DFT results

crystal  space group  functional  result
Y6Bi2As3Te  C2/m, No. 12  r2SCAN+rVV10  plasma frequency 2.99 eV; rms Fermi velocity 6.82 ×10⁵ m/s; resistivity times mean free path 38.1 ×10⁻¹⁶ Ω m²; lowest plasma frequency 2.72 eV; highest plasma frequency 3.19 eV; resistivity times mean free path along best axis 33.6 ×10⁻¹⁶ Ω m²
C15H24CrN3  R3  r2SCAN+rVV10  electron density of states mass 11 m_e; effective density of conduction states at 300 K 8.6e+20 per cm³; distance to the next conduction band of its spin 0.00 eV; distance to the conduction bottom of the other spin 0.86 eV; hole mass 40 m_e; hole density of states mass 11 m_e
Cs3Ag2Br2Cl3  I4/mmm, No. 139  r2SCAN+rVV10  electron density of states mass 0.36 m_e; effective density of conduction states at 300 K 5.5e+18 per cm³; distance to the next conduction band 0.46 eV; hole mass 1.0 m_e; hole density of states mass 3.3 m_e; effective density of valence states at 300 K 1.5e+20 per cm³
Rh5CuGa4  P4/mmm, No. 123  r2SCAN  mean Bader basin volume (Rh) 16.1 Å³; mean Bader basin volume (Cu) 10.8 Å³; mean Bader basin volume (Ga) 10.6 Å³
CsBF4  Pnma  HSE06  calculated least direct gap 10.08 eV; calculated band gap with spin-orbit coupling 10.04 eV
SbOF3  P2_12_12_1, No. 19  r2SCAN  volume 13 Å³/atom
Ac2FeIrO8  P-1, No. 2  r2SCAN+U  calculated least direct gap 0.36 eV; calculated band gap with spin-orbit coupling 0.26 eV
AgCuCd2F8  P-1, No. 2  r2SCAN  effective density of valence states at 300 K 8.7e+20 per cm³; distance to the next valence band of its spin 0.15 eV; distance to the valence top of the other spin 0.26 eV
PbSnTe2  R3m  r2SCAN+rVV10 shifted to the HSE06 gap  refractive index at 589 nm (across c) 5.39; refractive index at 589 nm (along c) 5.25
Mg(O2)F2  C2/m, No. 12  r2SCAN+rVV10  energy above hull 81 meV/atom; cohesive energy 4.13 eV/atom; density 2.40 g/cm³
Ac2ScMoO6  P21/c  r2SCAN+U  energy above hull 0.0 meV/atom; density 8.19 g/cm³; formation energy with spin-orbit coupling -3.428 eV/atom
Ba6As3N  R-3, No. 148  r2SCAN+rVV10  volume 38 Å³/atom
La4GaTe2Se  P2/m  r2SCAN+rVV10  nearest neighbours (La–Ga) 3.04 Å; nearest neighbours (La–Se) 3.10 Å; nearest neighbours (La–Te) 3.24 Å
shandite-type Ni3Sn2S2  R-3m, No. 166  r2SCAN  field gradient Vzz (Ni) -0.80 ×10²¹ V/m²; field gradient's asymmetry (Ni) 0.99; quadrupole coupling size (Ni) 3.12 MHz; highest NQR line (Ni) 1.80 MHz; field gradient Vzz (S) -0.37 ×10²¹ V/m²; field gradient's asymmetry (S) 0.00
Y6SiS4  Cmcm, No. 63  r2SCAN  field gradient Vzz (Si) -3.19 ×10²¹ V/m²; field gradient's asymmetry (Si) 0.89
Cu7Ge3  C2/m, No. 12  r2SCAN  elastic constant (C44) 35.1 GPa; elastic constant (C55) 36.6 GPa; elastic constant (C66) 47.7 GPa; elastic constant (C15) -5.6 GPa; elastic constant (C25) 0.3 GPa; elastic constant (C35) 7.3 GPa